individual Y atom on the (111) surface of Ag / GGA-PBEsol (remark: the same calculation in r2SCAN+rVV10 missed its lab check on metal adatoms) / adsorption energy relative to the free atom (negative = bound) -3.633 eV